First-principles data

With HSE06+D3(BJ), we obtain for a two-Al-backed O dangling-bond trap near the amorphous Al$_{2}$O$_{3}$/single-layer MoS$_{2}$ interface (1.6 Å into the amorphous Al2O3 from interface 1, total charge 0, reaction: O-H + H′2 → O-H′ + HH′) (remark: one path at one site in one model; an end point may not be fully relaxed; the path dips below its start; not checked against measurements) an energy of the initial state relative to the neutral passivated site alone and H2 in the gas of -0.15 eV. With HISS, we obtain for a near-interface N dangling bond with two N-Si back bonds in a nitrided-SiO$_{2}$/Si(110) stack (0.3 Å into the amorphous SiO2 from interface 2, total charge 0, reaction: N-H + H′2 → N-H′ + HH′) (remark: one path at one site in one model; the same calculation in HSE06 missed its lab check) an energy of the initial state relative to the neutral passivated site alone and H2 in the gas of 0.31 eV, an energy of the transition state relative to the neutral passivated site alone and H2 in the gas of 3.69 eV and an energy of the final state relative to the neutral passivated site alone and H2 in the gas of 0.30 eV. With r2SCAN+rVV10, we obtain for an N DB with three Ga back bonds near the Al$_{2}$SiO$_{5}$/(0001) GaN interface (1.1 Å into the GaN from interface 2, the N face, (000-1), of GaN against Al2SiO5, total charge 0, reaction: N-H + H′2 → N-H′ + HH′) (remark: one path at one site in one model; not checked against measurements) an energy of the initial state relative to the neutral passivated site alone and H2 in the gas of 1.07 eV, an energy of the transition state relative to the neutral passivated site alone and H2 in the gas of 2.59 eV and an energy of the final state relative to the neutral passivated site alone and H2 in the gas of 1.07 eV. With r2SCAN meta-GGA, we obtain for a Si dangling bond (backed by three Si, a centre of the Pb family) near the interface of SiO$_{2}$/Si$_{0.75}$Ge$_{0.25}$(110) strained to Si (0.7 Å into the Si0.75Ge0.25 from interface 2, total charge 0, reaction: Si-H + H′2 → Si-H′ + HH′) (remark: one path at one site in one model; the same calculation in HSE06 missed its lab check) an energy of the initial state relative to the neutral passivated site alone and H2 in the gas of 0.60 eV, an energy of the transition state relative to the neutral passivated site alone and H2 in the gas of 2.99 eV and an energy of the final state relative to the neutral passivated site alone and H2 in the gas of 0.60 eV.